We ran rev-vdW-DF2 on HCOOH* → CHOH* + O* on Ru(10-15) precovered with 8.9 O/nm² (surface cell area 1.35 nm²) (remark: this method missed its lab check on clean surfaces' barriers; the layer rearranges into a higher form than its reference, and a lower one may exist; the barrier may be too high, as the path starts above the reactants' lowest state; the search may have missed a lower arrangement of the layer) and found that its reverse Ea relative to isolated adsorbed products is 0.74 eV.
When the reaction SiH4* → SiH3* + H* on Si-terminated tetragonal MoSi2(112) precovered with 3.6 (Cp) per nm² (surface cell area 1.65 nm²) is calculated with RPBE//rev-vdW-DF2 (remark: the layer rearranges into a higher form than its reference, and a lower one may exist; the barrier may be too high, as the path starts above the reactants' lowest state; the search may have missed a lower arrangement of the layer), the reverse Ea relative to isolated adsorbed products is 1.21 eV.
We ran rev-vdW-DF2 on the reaction Si3H8* → SiH3SiH2SiH2* + H* on Ru/Si-terminated CsCl-type RuSi(110) precovered with 7.2 Cl per nm² (surface cell area 0.97 nm²) (remark: this method missed its lab check on clean surfaces' barriers; the surface itself rearranges; the layer rearranges into a higher form than its reference, and a lower one may exist; the barrier may be too high, as the path starts above the reactants' lowest state; the saddle has no imaginary mode on a rigid slab; the saddle is mainly another motion than the bond's breaking) and found that its reverse Ea relative to isolated adsorbed products is 0.14 eV.
When the reaction WOF* → WF* + O* on Si-terminated tetragonal WSi2(112) precovered with 9.6 F per nm² (1.24 nm² cell) is calculated with RPBE//rev-vdW-DF2 (remark: the surface itself rearranges; the barrier may be too high, as the path starts above the reactants' lowest state; may include a further rebuilding of the surface), the reverse Ea relative to isolated adsorbed products is 1.38 eV.
We ran optB88-vdW//rev-vdW-DF2 on the surface reaction SiCl3OH_ad → SiCl2OH_ad + Cl_ad on Si-terminated Mo3Si(110) in the presence of 11.8 coadsorbed O per nm² (surface cell area 1.35 nm²) (remark: the same calculation in rev-vdW-DF2 missed its lab check on clean surfaces' barriers; the surface itself rearranges; the layer rearranges into a lower form than its reference; the layer has a lower arrangement that the search missed) and found that its reverse Ea relative to isolated adsorbed products is 1.20 eV.
When HCN(ads) → CH(ads) + N(ads) on NbSi2(10-12) (Si termination, Si precoverage 3.9 nm⁻²) (surface cell area 1.53 nm²) is calculated with rev-vdW-DF2 (remark: this method missed its lab check on clean surfaces' barriers; the surface itself rearranges; an adsorbed state may be short-lived; the search may have missed a lower arrangement of the layer), the reverse Ea relative to isolated adsorbed products is 2.11 eV.
We ran rev-vdW-DF2 on the elementary step SiH3CH3* → CH3* + SiH3* on NiSi(111) (Ni/Si termination) precovered with 1.9 Cp per nm² (surface cell area 1.54 nm²) (remark: this method missed its lab check on clean surfaces' barriers; only an estimate, as no saddle converged) and found that its reverse Ea relative to isolated adsorbed products is 2.15 eV and its apparent activation energy relative to the gas-phase reactant is 0.60 eV.
We ran RPBE//rev-vdW-DF2 on the reaction SiH2Cl2* → SiH2Cl* + Cl* on Co/Si-terminated CoSi(100) precovered with 0.6 iPr-dad per nm² (1.56 nm² cell, iPr-dad: 1,4-diisopropyl-1,4-diazabutadiene) (remark: the barrier may be far too high, as the path may not begin at the reactant's lowest pose) and found that its reverse Ea relative to isolated adsorbed products is 0.59 eV and its apparent activation energy relative to the gas-phase reactant is -0.19 eV.
We ran optB88-vdW//rev-vdW-DF2 on the transfer of one hydrogen atom from H2O2* to the surface, leaving OOH*, on Ir(111) initially covered with 1.9 Cp rings/nm² (surface cell area 1.61 nm²) (remark: the same calculation in rev-vdW-DF2 missed its lab check on clean surfaces' barriers; an adsorbed state may be short-lived; the layer has a lower arrangement that the search missed) and found that its reverse Ea relative to isolated adsorbed products is 0.77 eV.
We ran optB88-vdW//rev-vdW-DF2 on the surface reaction SiH2I2* → SiHI2* + H* on the (100) face of δ-Ni2Si (lattice axes ordered b < a < c) with Ni termination and 22.9 preadsorbed Ni per nm² (surface cell area 1.05 nm²) (remark: the same calculation in rev-vdW-DF2 missed its lab check on clean surfaces' barriers; an adsorbed state may be short-lived; the saddle is mainly another motion than the bond's breaking; further bonds break past the saddle) and found that its reverse Ea relative to isolated adsorbed products is 1.70 eV.
When the reaction SiH3Cl* → SiH3* + Cl* on Si-terminated PtSi(011) (axes b < a < c) precovered with 3.8 CH3 per nm² (1.58 nm² cell) is calculated with RPBE//rev-vdW-DF2, the reverse Ea relative to isolated adsorbed products is 2.17 eV, the apparent activation energy relative to the gas-phase reactant is 1.07 eV and the ΔEa,app (covered − clean), with gas-phase reference states is 0.18 eV.
We ran optB88-vdW//rev-vdW-DF2 on the reaction Si2H6* → 2 SiH3* on Si-terminated IrSi(011) (axes b < a < c) precovered with 4.4 PF3 per nm² (surface cell area 1.57 nm²) (remark: the same calculation in rev-vdW-DF2 missed its lab check on clean surfaces' barriers; an adsorbed state may be short-lived; only an estimate, as no saddle converged; further bonds break past the saddle) and found that its reverse Ea relative to isolated adsorbed products is 2.04 eV.
When surface Rh(C2H4)2 splitting into Rh(C2H4) and C2H4, all adsorbed, on Al/Rh-terminated RhAl(110) precovered with 5.9 AlCl per nm² (surface cell area 1.01 nm²) is calculated with rev-vdW-DF2 (remark: this method missed its lab check on clean surfaces' barriers; an adsorbed state may be short-lived; the barrier may be too high, as the path starts above the reactants' lowest state; the layer rearranges into a higher form than its reference, and a lower one may exist; the barrier may be too low, as DFT didn't follow the whole path), the reverse Ea relative to isolated adsorbed products is 3.50 eV.
We ran r2SCAN+rVV10//rev-vdW-DF2 on the reaction SiH2I2* → SiH2I* + I* on Si-terminated C54-TiSi2(111) precovered with 5.9 I per nm² (surface cell area 1.36 nm²) (remark: the same calculation in rev-vdW-DF2 missed its lab check on clean surfaces' barriers; the surface itself rearranges; the layer has a lower arrangement that the search missed) and found that its reverse Ea relative to isolated adsorbed products is 1.35 eV.
We ran optB88-vdW//rev-vdW-DF2 on Ni(CH2CHCH2)* → Ni(CH2CHCH)* + H* on Al/Ni-terminated NiAl(110) with 6.4 preadsorbed Al(CH3) per nm² (surface cell area 0.94 nm²) (remark: the same calculation in rev-vdW-DF2 missed its lab check on clean surfaces' barriers; the layer rearranges into a higher form than its reference, and a lower one may exist; an adsorbed state may be short-lived) and found that its reverse Ea relative to isolated adsorbed products is 0.37 eV.
We ran RPBE//rev-vdW-DF2 on CH3CH2OH* dissociation into CH3CHOH* + H* on the Mo(110) surface at an acac coverage of 2.3 nm⁻² (1.75 nm² cell, acac: acetylacetonate) (remark: the layer has a lower arrangement that the search missed) and found that its reverse Ea relative to isolated adsorbed products is 0.82 eV.